Computed values

With DFT-PBE, we obtain for Nb substituting for Ta in hexagonal TaB₂ (under +0.75% of biaxial strain in the (0001) plane, 1 in 8) a substitution energy of -0.3 eV. Calculations on Ag substituting for Pb in ZnPbS₂ (space group P6₃mc, #186) (1 in 8) with DFT (LDA) (remark: doubtful: it includes the strain energy of another functional's geometry) yield a substitution energy of 1.6 eV. Calculations on Ga substituting for Be (site 5 of 10) in Be24HfMn (space group C2/m) (1 in 24) with MACE-MPA-0 (machine-learned potential) yield a substitution energy of 0.7 eV. Calculations on Al substituting for Si (next to 2 Mo, 4 Pt and 2 Si) in Pt₂MoSi₃ (space group Pmc2₁, #26) (1 in 12) with DFT-PBEsol yield a substitution energy of 0.0 eV.